Simulation summary

* intermetallic TaCoNiAl (R-3m), superlattice, 2/2 stacking: PBEsol K0 214 GPa
* rock salt ZrC (Fm-3m): HSE06 K0 238 GPa; vs measured: bulk modulus = 206 GPa (298 K)
* intermetallic ZrScCu4Ag6 (Pmn2_1), superlattice, 2/2 stacking: MACE-MPA-0 (machine-learned potential) K0 105 GPa
* Ba4PbP (barium lead phosphide) (P4/mmm): PET-OMat-S (machine-learned potential) K0 21 GPa
* intermetallic Cu3Ag3Al2 (P2_1/m), superlattice, 2/2 stacking: SevenNet-l3i5 (machine-learned potential) K0 112 GPa
* Al2AsP (P-3m1), superlattice, 2/2 stacking: r2SCAN K0 102 GPa
* Rh10SnPb (Cmmm), 1 + 1 superlattice: PET-OMat-S (machine-learned potential) K0 201 GPa
* 3C-SiC (F-43m): AFQMC K0 230 GPa; vs measured: bulk modulus = 218 GPa (3C, XRD)